the reaction Cu(acac)2* → Cu(CH3C(O)CHC(CH2)O)(acac)* + H* on Al-terminated θ-CuAl2(001) (acac: acetylacetonate) was studied in rev-vdW-DF2 (remark: this method missed its lab check; it probably has a faster way to split), where its energy of the transition state relative to the gas-phase reactant equals -3.51 eV.
thermal ALD of RhSi on Si-terminated MnP-type RhSi(011) (axes b < a < c) from RhF6, then SiHCl3, then H2 (doses: 10 Pa for 2 s then 100 Pa for 10 s then 100 Pa for 10 s, with 5 s purges) was studied in a mean-field microkinetic model on RPBE//rev-vdW-DF2 (worse than guessing on published processes) (remark: this model missed its lab check; saturation is unsure, as dense layers rebuild the surface; etching; that may be false, as this functional puts deposition too far uphill; etching may be this functional's error), where its net Rh growth per cycle (300 °C) equals -0.36 atoms/nm² and its net Si growth per cycle (300 °C) equals -0.36 atoms/nm².
Within RPBE//r²SCAN+rVV10, the reaction SiH3(NiPr2) → SiH3* + NiPr2* (dissociative adsorption) on (2×2)-O/Ru(0001) with 1/4 ML of O at hcp sites (1.01 nm² cell) (remark: not checked against measurements) is found to have an adsorption energy before reaction (negative if bound) of -0.14 eV.
An O atom (bonded to 2 In, 1 Ga and 1 Zn; 3.11 Å from the defect) at interstitial H (charge +1; as a hydroxyl; nearest metals Zn at 2.3 Å, Zn at 2.4 Å, In at 2.6 Å, In at 2.6 Å and In at 2.8 Å) in amorphous oxide with a metal composition of In:Ga:Zn = 3:1:2 was studied in HSE06 on r²SCAN geometries (remark: such values missed their lab check; a learned potential made the glass), where its quadrupole coupling C_Q of ¹⁷O equals 3.40 MHz.
Au on Hf's site in HfZrO4 (Pc) (an ordered alloy, in its lowest form at each charge) was studied in r²SCAN (remark: the supercell may bias an open shell's anisotropy; not checked against measurements), where its lowest principal value of the elastic dipole (positive if it expands the crystal) (charge 0) equals -4.3 eV, its middle principal value of the elastic dipole (positive if it expands the crystal) (charge 0) equals 2.9 eV and its highest principal value of the elastic dipole (positive if it expands the crystal) (charge 0) equals 7.3 eV.
An O atom (bonded to 2 In, 1 Ga and 1 Zn at 1.92 to 2.25 Å) in amorphous oxide with a metal composition of In:Ga:Zn = 5:1:6 (defect-free, quenched sample 2) was studied in r²SCAN with semicore states (remark: such values missed their lab check; a learned potential made the glass; the sign means little, as η is near 1), where its quadrupole coupling C_Q of ¹⁷O equals 2.86 MHz.
the dissociation of adsorbed SiIOCH3 into adsorbed CH3O and SiI on the Si-terminated NbSi2(10-12) surface was studied in harmonic transition-state theory on rev-vdW-DF2 (remark: this method missed its lab check on barriers; a pose with a barely broken bond is lower; the barrier may be too low, as DFT didn't follow the whole path), where its log10 of the backward rate constant in s⁻¹ (300 °C, per site at unit coverages) equals 6.0.
Within r²SCAN+rVV10, the reaction O-H* + HfCp(NMe2)3 → O-Hf(C5H5)(NMe2)2* + HNMe2 (HfCp(NMe2)3 = (cyclopentadienyl)tris(dimethylamido)hafnium) at a full inhibitor layer of acetylacetone (enol) (bound by Hacac + OH* → C5H7O2* + H2O; 3.3 per nm²), less one molecule per cell, on amorphous HfO2 with 6.7×10¹⁴ OH/cm² (1.19 nm² cell) (remark: a surface atom is drawn up, over an unknown barrier; an unconfirmed saddle; one patch of a glass that a learned potential made) is found to have a reacting H-N distance at the transition state of 1.42 Å, a reacting Hf-O distance at the transition state of 2.32 Å, a reacting O-H distance at the transition state of 1.11 Å and a reacting Hf-N distance at the transition state of 2.26 Å.